Simulation summary

Compound & Case & Theory & Remark & Quadrupole coupling C_Q of ¹⁷O [MHz] \\
\hline
amorphous InGaZnO₄ cooled from the melt at 3 K/ps & O atom (bonded to 1 In, 1 Ga and 1 Zn; 2.85 Å from the defect) at an O vacancy holding two H (charge +2; as one H on metal and a hydroxyl; the missing O was bonded to 1 In, 1 Ga and 1 Zn; nearest metals In at 2.0 Å, Ga at 2.0 Å, Zn at 2.5 Å, Zn at 2.9 Å and Ga at 2.9 Å) & HSE06 on r²SCAN geometries & such values missed their lab check; a learned potential made the glass & 5.57 \\